{"compound": "F11NaVZr2", "space_group": "C2/m", "system": "S-on-F substitution (site 4 of 5), substituted fraction x = 1/22", "method": "DFT (PBEsol)", "substitution energy E_sub [eV]": 3.8}
{"compound": "Co2Si", "space_group": "Pnma", "system": "Fe-on-Si substitution, substituted fraction x = 1/8", "method": "SOGGA", "remark": "doubtful: it includes the strain energy of another functional's geometry", "substitution energy E_sub [eV]": 2.3}
{"compound": "GaAl3N2As2", "space_group": "P3m1", "system": "Te substituting for As (next to 4 Al), 1 in 8", "method": "MS2", "remark": "doubtful: it includes the strain energy of another functional's geometry", "substitution energy E_sub [eV]": 0.9}
{"compound": "ordered Sn3SbTe0.5Se1.5", "space_group": "P-1", "system": "P-on-Se substitution (site 2 of 2), substituted fraction x = 1/9", "method": "DFT (PBEsol)", "remark": "doubtful", "substitution energy E_sub [eV]": 0.8}
{"compound": "Al6CoCu3Ni2", "space_group": "Cmmm", "system": "Au-on-Ni substitution, substituted fraction x = 1/4", "method": "DFT (PBEsol)", "substitution energy E_sub [eV]": 1.0}
{"compound": "O4SiZn2 phase II", "system": "Ca-on-Zn substitution, substituted fraction x = 1/8", "method": "SOGGA", "substitution energy E_sub [eV]": -3.2}
{"compound": "Ga4Al4Te3Se5", "space_group": "P3m1", "system": "Sb substituting for Se (site 2 of 5), 1 in 20", "method": "r²SCAN+D3(BJ)", "substitution energy E_sub [eV]": 2.4}
{"compound": "S4TaW", "space_group": "R3m", "system": "P-on-S substitution (site 4 of 4), substituted fraction x = 1/16", "method": "rVV10", "substitution energy E_sub [eV]": 2.1}